Crystal & Case & Functional & Remark & Result \\
\hline
MoO₂(100) (P2₁/c) deposited on ScAlN₂(100) (Pmc2₁) [wurtzite (11-20)] & - & r²SCAN+rVV10 with HSE06 band edges & this method failed a lab check: a barrier's change between two metals on one substrate & Ec − EF at the interface 2.55 eV; EF − Ev at the interface 1.66 eV \\
R-3m Ge4As2Te7(0001) on Fm-3m PbS(111) & - & r²SCAN+rVV10 & - & ideal work of separation (W_sep) 0.34 J/m²; minimum atom–atom distance between film and substrate 3.43 Å \\
InP–Si₂Tb₂O₇ interface & - & r2SCAN meta-GGA & a learned potential made the glass; this method failed its lab check & insulator density 5.251 g/cm3; electronic contribution to the insulator's dielectric constant 2.980 \\
Bi(0001) (R3̄m) deposited on WSe₂(0001) (P6₃/mmc) & - & r²SCAN+rVV10 & this method failed a lab check: work of separation & ideal work of separation (W_sep) 0.29 J/m² \\
Pbcn W2C(101) on P42/nmc HfO2(101) & - & r²SCAN+rVV10 with HSE06 band edges & this method failed a lab check: a barrier's change between two metals on one substrate & Ec − EF at the interface 1.97 eV; EF − Ev at the interface 4.34 eV \\
Fd-3m LaNi2(110) on P21/c As2Se3(010) & - & r²SCAN+rVV10 & - & minimum atom–atom distance between film and substrate 2.24 Å; interface dipole (ID) -1.79 eV \\
PtGa2 on InGaAs2(110) & - & r2SCAN meta-GGA & - & γ_int 0.70 J/m² \\
Ti₃Pt gate electrode on HfO₂ & - & r2SCAN meta-GGA & a learned potential made the glass & separated-electrode WF 3.598 eV; rigid work of separation 3.593 J/m² \\
Ti₃AlC₂/AlGaN₂(101̄0) & - & r²SCAN with HSE06 band edges & this method failed its lab check & Ec − EF at the interface 1.74 eV; EF − Ev at the interface 2.44 eV \\
MnIr(101) (P4/mmm) deposited on Rh(111) (Fm3̄m) & - & r²SCAN+rVV10 & - & ideal work of separation (W_sep) 5.20 J/m²; minimum atom–atom distance between film and substrate 2.65 Å; contact potential difference (CPD) -0.24 eV \\
Ta/InAs(110) & - & r2SCAN meta-GGA & - & γ_int 0.06 J/m² \\
Ti₄O₅(101) (I4/m) deposited on K₂Se₃(110) (Cmc2₁) & - & r²SCAN+rVV10 & this method failed a lab check: work of separation & ideal work of separation (W_sep) 3.05 J/m² \\
film of Ta₂O₅(110) (C2/c) on BaO₂(001) (I4/mmm) & - & r²SCAN+rVV10 with HSE06 band edges & - & valence band lineup (Ta₂O₅ measured from BaO₂) -0.45 eV; conduction band lineup (Ta₂O₅ measured from BaO₂) 0.38 eV \\
PtSe₂(0001) (P3̄m1) deposited on ZnSe(110) (F4̄3m) & - & r²SCAN+rVV10 with HSE06 band edges & this method failed a lab check: a barrier's change between two metals on one substrate & Ec − EF at the interface 1.02 eV; EF − Ev at the interface 1.32 eV \\
I4/mmm Pt2Si(100) on C2/c Nb2O5(001) & - & r²SCAN+rVV10 & - & minimum atom–atom distance between film and substrate 1.70 Å; interface dipole (ID) 0.19 eV \\
ScSb/c-BN(110) & - & r²SCAN with HSE06 band edges & this method failed its lab check & Ec − EF at the interface 2.37 eV; EF − Ev at the interface 3.41 eV \\
Fe(110)/Y₂SiO₅(001) interface & - & r²SCAN+rVV10 with HSE06 band edges & - & Ec − EF at the interface 2.90 eV \\
Fm-3m TiN(100) on Pnnm FeAs2(101) & - & r²SCAN+rVV10 & this method failed a lab check: work of separation & ideal work of separation (W_sep) 1.66 J/m² \\
PdCu₃/InAlP₂(001) & - & r2SCAN meta-GGA & - & γ_int 0.58 J/m² \\
4H-SiC–Ti₀.₉Sc₀.₁O₁.₉₅ interface & - & r²SCAN with hybrid band edges & a learned potential made the glass & valence band offset (barrier for holes) 2.088 eV \\
Ti(101̄0) (P6₃/mmc) deposited on CaZn₂As₂(101̄1) (P3̄m1) & - & r²SCAN+rVV10 & - & minimum atom–atom distance between film and substrate 2.48 Å; interface dipole (ID) 0.54 eV \\
Td-MoTe₂–ML ZrNCl interface & - & r²SCAN+rVV10 with HSE06 band edges & this method failed a lab check: a barrier's change between two contacts, against spectra & Ec − EF at the interface 0.286 eV; EF − Ev at the interface 2.596 eV \\
crystalline Os₃Ti gate electrode on Al₂O₃, interfacial oxygen 4.5 nm⁻² & - & r2SCAN meta-GGA & a learned potential made the glass; this method failed its lab check & effective metal work function 4.797 eV \\
film of PbBr₂(100) (Pnma) on BaMg₂Bi₂(101̄1) (P3̄m1) & - & r²SCAN+rVV10 with HSE06 band edges & - & valence band lineup (PbBr₂ measured from BaMg₂Bi₂) -3.23 eV \\
V₂AlC(0001) (P6₃/mmc) deposited on CuSbS₂(001) (Pnma) & - & r²SCAN+rVV10 & - & minimum atom–atom distance between film and substrate 2.25 Å; interface dipole (ID) 0.02 eV \\
BaWO₄(001) (I4₁/a) deposited on CaZrO₃(010) (Pnma) & - & r²SCAN+rVV10 & - & ideal work of separation (W_sep) 1.44 J/m²; minimum atom–atom distance between film and substrate 2.28 Å; interface dipole (ID) -0.16 eV \\
Co₃Ba gate electrode on ZrO₂ & - & r2SCAN meta-GGA & a learned potential made the glass & separated-electrode WF 2.398 eV; rigid work of separation 2.049 J/m² \\
Mo in place of Ni at the interface of NiSi0.5Ge0.5(010) on Si0.5Ge0.5(001) & 1.62×10¹⁴ per cm² & HSE06 hybrid DFT & an idealized interface; the same calculation in r2SCAN failed its lab check & substitutional impurity energy on the nickel site in the second atomic plane of NiSi₀.₅Ge₀.₅, referenced to the principal interface site 0.00 eV; energy difference ΔE (Ni site in the bulk-like region of NiSi₀.₅Ge₀.₅ minus main interfacial site) 0.30 eV \\
K₃P(101̄0) (P6₃/mmc) deposited on CdCl₂(0001) (R3̄m) & - & r²SCAN+rVV10 & - & ideal work of separation (W_sep) 0.26 J/m²; minimum atom–atom distance between film and substrate 3.03 Å; interface dipole (ID) -1.96 eV \\
Zn/ZnO(0001̄) & - & r2SCAN meta-GGA & - & γ_int 0.67 J/m² \\
P63/mmc Ti(10-10) on P4/nmm LaSF(001) & - & r²SCAN+rVV10 & - & minimum atom–atom distance between film and substrate 2.36 Å; interface dipole (ID) -0.34 eV \\
Pm-3m NbIr3(111) on Cmc21 Al4CO4(010) & - & r²SCAN+rVV10 & this method failed a lab check: work of separation & ideal work of separation (W_sep) 2.37 J/m² \\